According to r2SCAN+rVV10, the reaction O-H* + O-GeBr3* → (O)2GeBr2* + HBr (later ligand exchange; following O-H* + GeBr4 → O-GeBr3* + HBr; the grafted Ge is bonded to one O of the surface) on amorphous SiO2 with a surface OH density of 4.1 nm⁻² (cell area 1.45 nm²) (remark: one patch of a glass that a learned potential made; charges from the smooth valence density) has an effective Bader charge at the TS geometry of the Ge atom taking part in the reaction of 1.94 e and an effective Bader charge at the TS geometry of the Br atom taking part in the reaction of -0.49 e.